First-principles data

HSE06 gives the N_O-N_O associate in A-type La2O3 (charge -1, spin 1/2, on the O site with 6 La at a mean 2.73 Å and the O site with 4 La at a mean 2.39 Å, about Cs symmetry, nucleus: La with 2 N at 2.34 to 2.78 Å and 5 O at 2.37 to 2.83 Å, 2.78 Å from the atom with the most spin, mean of 2 alike) (remark: this charge is never the stable one; the isotropic part lacks core polarization) a smallest-magnitude principal value of the HFC tensor A(¹³⁹La) of -12.0 MHz, a principal ¹³⁹La hyperfine coupling of second-largest magnitude of -13.8 MHz and an eigenvalue of the ¹³⁹La hyperfine interaction tensor with the largest absolute value of 15.6 MHz.